{"compound": "amorphous SiO2 with a surface OH concentration of 4.1 × 10¹⁴ cm⁻²", "system": "etch step (*O)2SiF2 + CF4(g) → (*O)SiF3 + *OCF3 (CF4 breaking the Si-O back bond; once the site has reacted with 1 HF), cleavage of the 1.61 Å bond of the Si initially coordinated by F at 1.57 and 1.58 Å and O at 1.60 and 1.61 Å, cell area 1.45 nm²", "method": "r2SCAN+rVV10", "remark": "one patch of a glass that a learned potential made; one site of one small amorphous model; the surface is metastable, as it has a lower form", "highest occupied orbital energy of the initial slab on the absolute vacuum scale [eV]": -8.03, "E_LUMO − E_vac of the slab before reaction [eV]": -1.70, "transition-state shift in the cell's outward dipole moment, referenced to the surface before the step [e Å]": 0.01}
{"compound": "Be-doped m-HfO2 (P21/c), 9.38 cat% Be, with 4.69% compensating O vacancies", "system": "cell and ions relaxed to zero stress, single Hf29Be3O61 SQS cell", "method": "r2SCAN+rVV10", "Bader charge of Be (average) [e]": 1.76, "Bader charge of Hf (average) [e]": 2.71, "Bader charge of O (average) [e]": -1.38}
{"compound": "amorphous InGaZnO4 generated with a cooling rate of 270 K/ps", "system": "O atom (bonded to 2 In and 2 Zn; 3.53 Å from the defect) at an O vacancy holding one H (charge +1; as H on metal; the missing O was bonded to 1 In, 1 Ga and 1 Zn; nearest metals Ga at 1.8 Å, Zn at 1.9 Å, In at 2.2 Å, Zn at 3.2 Å and Ga at 3.2 Å)", "method": "HSE06 on r2SCAN geometries", "remark": "such values missed their lab check; a learned potential made the glass", "¹⁷O quadrupole coupling constant (C_Q) [MHz]": 2.34}
{"compound": "gaseous AlFI2", "system": "name: fluorodiiodoaluminium", "method": "ωB97X-D3(BJ)", "harmonic wave number ν̃ of vibration 1 of 6 in order of increasing energy [cm^-1]": 76, "harmonic wave number ν̃ of vibration 2 of 6 in order of increasing energy [cm^-1]": 160, "harmonic wave number ν̃ of vibration 3 of 6 in order of increasing energy [cm^-1]": 195, "harmonic wave number ν̃ of vibration 4 of 6 in order of increasing energy [cm^-1]": 262, "harmonic wave number ν̃ of vibration 5 of 6 in order of increasing energy [cm^-1]": 482, "harmonic wave number ν̃ of vibration 6 of 6 in order of increasing energy [cm^-1]": 866}
{"compound": "clean Mo(110) single-crystal surface", "system": "ordered monolayer of the phosphonic acid C12H27O3P (R-PO(OH)2 → RPO3* + H2, R = dodecyl)", "method": "BEEF-vdW on rev-vdW-DF2 geometries", "remark": "this kind of calculation missed its lab check", "surface coverage that minimizes the energy per molecule (out of 3.58, 4.09 and 4.77) [molecules/nm²]": 3.58}
{"compound": "cyclo[CH(SiCl2)CHCHCHCH]* decomposition to (Cp)* and SiCl2* over Si-terminated TiSi(210) (indexed with b < c < a)", "method": "harmonic transition-state theory on rev-vdW-DF2", "remark": "this method missed its lab check on barriers; the saddle has no imaginary mode on a rigid slab; the saddle is mainly another motion than the bond's breaking", "lg(k_fwd/s⁻¹) at 200 °C": 8.3, "lg(k_fwd/s⁻¹) at 300 °C": 8.9, "lg(k_fwd/s⁻¹) at 400 °C": 9.3, "lg(k_rev/s⁻¹) at 300 °C, site-normalised, unit coverages": 6.5}
{"compound": "aqueous cleavage of the Si-O bond of SiF3-OSO2OH (a cluster model of SiO2 in sulfuric acid) by OH⁻", "system": "microsolvated by 3 extra waters, 1 mol/L etchant, associative route", "method": "ωB97M-V/C-PCM//B3LYP-D4", "remark": "this method missed its lab check", "Gibbs free energy of the reactant complex relative to the separated reactants at 25 °C [kJ/mol]": -141.7, "Gibbs energy change from the separated reactants to the first intermediate (adduct) at 25 °C [kJ/mol]": -164.6, "ΔG of TS2 vs. separated reactants (H transfer, 25 °C) [kJ/mol]": -151.8, "relative Gibbs energy of the adduct INT2 (25 °C, separated reactants as zero) [kJ/mol]": -172.8, "Gibbs free energy of TS3 (Si-O bond cleavage) relative to the separated reactants at 25 °C [kJ/mol]": -151.6, "Gibbs free energy of the product complex relative to the separated reactants at 25 °C [kJ/mol]": -172.9}
{"compound": "gaseous Ga(NCO)2", "system": "name: bis(isocyanato)gallium", "method": "binary-encounter-Bethe (BEB) theory on Hartree-Fock orbitals with an ωB97M-V threshold", "remark": "not checked against measurements", "total electron-impact ionization cross section at 70 eV [Å²]": 10.1, "total electron-impact ionization cross section at 100 eV [Å²]": 10.4, "total electron-impact ionization cross section at 200 eV [Å²]": 9.03, "total electron-impact ionization cross section at 500 eV [Å²]": 5.80, "total electron-impact ionization cross section at 1000 eV [Å²]": 3.68}
{"compound": "bare MgO(100)", "system": "C atom (bonded to 3 H and Si; one of 3 alike) of intact adsorbed SiMe3Cl, coverage 0.71 per nm²", "method": "HSE06 ΔSCF on r2SCAN+rVV10 geometries", "remark": "not checked against measurements; at best metastable, as a reacted form is lower", "C 1s binding energy shift relative to C bonded to 3 H and one Si in gas-phase SiMe3Cl [eV]": -0.73}
{"compound": "a-HfO2 with OH coverage of 6.7 nm⁻²", "system": "Hf atom (in C8H25HfN4; bonded to 4 N, and to 2 O of the surface) of reacted Hf(NMe2)4 (turned into C8H25HfN4 (with H from the slab, on Hf and O)), adsorbate coverage of 0.84 per nm²", "method": "HSE06 ΔSCF on r2SCAN+rVV10 geometries", "remark": "not checked against measurements; one small patch, and a learned potential made the glass; other products may be lower; less sure for a transition metal in a compound", "ΔEb(Hf 4f7/2) with respect to Hf with 4 N nearest neighbors in gaseous Hf[N(CH3)2]4 [eV]": 0.41}
{"compound": "freestanding (11-20)-oriented film of wurtzite ZnO (P63mc, 11 cation layers thick)", "system": "without adsorbed species", "method": "one-shot HSE06 on r2SCAN+rVV10 orbitals and geometries", "remark": "not checked against measurements", "surface energy per unit area (mean of both faces) [J/m²]": 1.0, "relative energy (bulk P63mc wurtzite taken as zero) [meV per cation]": 171.7}
{"compound": "reaction AuBr2(g) + e⁻ → AuBr⁺(g) + Br⁻(g) + e⁻", "method": "PBE0-D3(BJ)//ωB97X-D3(BJ)", "remark": "not checked against measurements", "minimum energy thermochemically required for the reaction at 0 K [eV]": 8.82}
{"compound": "bare Ru(0001)", "system": "reaction Ru(tmm)(CO)3 → C7H5O3Ru* + H* (by C-H scission; Ru(tmm)(CO)3 = tricarbonyl(trimethylenemethane)ruthenium) at a full inhibitor layer of ethanethiol (bound by EtSH → C2H5S* + ½ H2; 6.3 per nm²), less one molecule per cell,, 1.57 nm² cell, gas at 10 Pa", "method": "transition-state theory on r2SCAN+rVV10", "remark": "not checked against measurements; an unconfirmed saddle; the inhibitors move aside, over an unknown barrier; with estimated vibrations", "Arrhenius activation energy at 250 °C, relative to the adsorbed state [eV]": 2.09, "log10 A (s⁻¹), reaction from the adsorbed state, 250 °C": 12.5, "base-10 logarithm of the unimolecular rate constant from the adsorbed state in s⁻¹ at 250 °C": -7.7, "log10 of the reverse rate constant in s⁻¹ at 250 °C": 0.8, "log10 of the probability of reaction per gas-surface collision at 250 °C": -21.3}
{"compound": "gaseous ZnHMe", "system": "name: hydrido(methyl)zinc", "method": "ωB97M-V without VV10//ωB97X-D3(BJ)", "μ_tot [D]": 0.46}
{"compound": "gaseous GaF3(NHMe2)", "system": "name: (dimethylamine)trifluorogallium", "method": "ωB97M-V//ωB97X-D3(BJ)", "remark": "not checked against measurements", "vertical IE [eV]": 11.99, "adiabatic ionisation potential (AIP) for forming the cation as weakly bound fragments [eV]": 9.56, "AEA (anion consists of loosely bound fragments) [eV]": 0.40, "VDE (fragmented anion, loosely held together) [eV]": 3.60}
{"compound": "chlorine–vanadium neutral-atom pair in isolation", "system": "lowest-energy electronic solution found", "method": "scalar-relativistic r2SCAN", "HOMO energy at 1.8 Å [eV]": -3.88, "HOMO energy at 2 Å [eV]": -4.22}
{"compound": "L12 Al3Sc", "system": "Ti_Al", "method": "DFT (PBEsol)", "remark": "not checked against measurements", "V_rel [Å^3]": 5.2, "on-site magnetic moment of the solute [μB]": 0.0, "total magnetization change on defect formation [μB]": 0.0, "lowest (most negative or least positive) strain derivative of the formation energy among defect orientations, (001) biaxial tension [meV/%]": -62, "maximum dE_f/dε over defect orientations for biaxial tensile strain in the (001) plane [meV/%]": -18, "minimum ∂E_form/∂ε over orientations, uniaxial tension along [100] with lateral relaxation [meV/%]": -43}
{"compound": "the aqueous conversion of [Ni(NH3)2(OH)(H2O)3]⁺ (octahedral, triplet) to [Ni(NH3)2(OH)(H2O)2]⁺ (square pyramidal, triplet)", "system": "balanced by liquid water", "method": "r2SCAN-D4/SMD//B3LYP-D4 with no outer waters", "remark": "not checked against measurements", "standard-state Gibbs free energy change (25 °C) [kJ/mol]": 11.1}
{"compound": "an isolated pair of neutral Ge and Sn atoms", "system": "lowest electronic state found", "method": "scalar-relativistic r2SCAN", "HOMO energy at 0.3 Å [eV]": -3.57, "HOMO energy at 0.35 Å [eV]": -2.83, "HOMO energy at 0.4 Å [eV]": -3.17, "HOMO energy at 0.45 Å [eV]": -2.23, "HOMO energy at 0.5 Å [eV]": -2.10, "HOMO energy at 0.6 Å [eV]": -2.50}
{"compound": "2H-WSe2", "system": "P_i, chemical potentials referenced to the elemental phases", "method": "hybrid DFT (HSE06)", "remark": "a lower state may be missing; not checked against measurements", "formation energy with the Fermi level at midgap [eV]": 2.64, "defect charge state q (EF at midgap) [e]": -1, "formation energy at the VBM for charge state 0 [eV]": 3.02, "formation energy at the VBM for charge state -1 [eV]": 3.40}
{"compound": "gaseous pentaethoxotantalum (Ta(OEt)5)", "system": "C atom (bonded to 3 H and C; one of 5 alike), isolated molecule", "method": "r2SCAN+rVV10", "bonded C–H distance [Å]": 1.09, "length of the C–C bond [Å]": 1.51}
{"compound": "a-SiC:H with 42 at.% H (modeled as Si40C44H60)", "system": "reaction Si-C + H2 → Si-H + H-C of one molecule with one Si-C bond, at one 1.94 Å bond picked for a low transition state, with the attacked Si bonded to 3 C and 1 Si, and the leaving C to 1 H and 3 Si at angles of 105°, 111° and 112° to the bond", "method": "r2SCAN on r2SCAN+rVV10 geometries", "remark": "not checked against measurements; the glass is a bond-switching model", "energy of the molecular precursor state relative to the gas-phase molecule plus the empty glass [eV]": 0.83}
{"compound": "Ir(111), with a quarter layer of O in fcc hollows (2×2)", "system": "Co atom (in C10H10Co2O4; bonded to 3 C and Co, and to 4 Ir of the surface) of reacted dicobalt hexacarbonyl tert-butylacetylene (split into C10H10Co2O4 (on Ir), CO (on Ir and O) and CO2 (with O from the slab, with no bond to the surface)), coverage 0.98 per nm²", "method": "r2SCAN on r2SCAN+rVV10 geometries", "remark": "other products may be lower", "ground-state QTAIM charge of Co [e]": 0.52, "final-state partial charge on Co from Bader analysis, including the charge of the core hole [e]": 0.35, "Bader electrons gained by the adsorbate upon core-hole creation (overestimates the charge transfer)": 0.98}
{"compound": "WC", "space_group": "#187", "system": "random substitution of carbon by hydrogen, concentration 12% on the carbon sublattice, 5.9 per 100 sites overall", "method": "LDA on PBEsol geometries", "Fermi-level DOS per atom [states/(eV atom)]": 0.27}